compound, symmetry, system, functional, remark, result
W, Pm3̄n, chromium interstitial (Crᵢ), optB86b-vdW on r2SCAN geometries, not checked against measurements, "dissolution energy of Cr, referenced to bulk Cr 5.45 eV"
Zn-for-Sn substitution with an adjacent S vacancy in isolated monolayer 1T-SnS₂, -, -, rev-vdW-DF2, the same atoms are lower as another defect; one charge is never the lowest in HSE06 (negative U); an unsure charge correction; such values missed their lab check, E(2+/+) - E_VBM 0.12 eV; E_CBM - E(2+/+) 1.37 eV; (+2/+1) charge transition level relative to the vacuum level -6.83 eV
amorphous 3:2:1 indium-gallium-zinc oxide, -, "In atom (neighbours O at 1.98, 2.09, 2.12, 2.20 and 2.29 Å; nearest metal Ga at 2.93 Å; 2.26 Å from the defect) at an O vacancy (charge +2; the missing O was bonded to 1 In, 2 Ga and 1 Zn; nearest metals In at 2.3 Å, Zn at 2.4 Å, Ga at 2.6 Å, Ga at 2.7 Å and Ga at 3.1 Å)", HSE06 on r2SCAN geometries, "such values missed their lab check, which had only other elements; a learned potential made the glass", ¹¹⁵In NQCC (C_Q) 329 MHz; asymmetry parameter η of the electric field gradient tensor 0.57
amorphous In-Zn oxide (In:Zn = 1:2), -, "O atom (bonded to 2 In and 2 Zn at 2.00 to 2.19 Å), defect-free, quenched sample 3", HSE06 on r2SCAN geometries, such values missed their lab check; a learned potential made the glass, ¹⁷O quadrupolar coupling constant C_Q 2.76 MHz